Compound; Symmetry; System; Functional; Result
monoclinic MnRuBiP3; Pm; -; r²SCAN; "density of states within about 0.4 eV of the Fermi level 0.450 states/eV per atom; energy of mixing from MnRuP4 and MnRuBi4 in the P2/m structure 233.2 meV/atom"
orthorhombic Pd7Au3Zn2; Fmmm; Ag_Zn center, 1/6 substitution; r2SCAN+D3(BJ)+SOC; density of states within about 0.4 eV of the Fermi level 0.661 states/eV per atom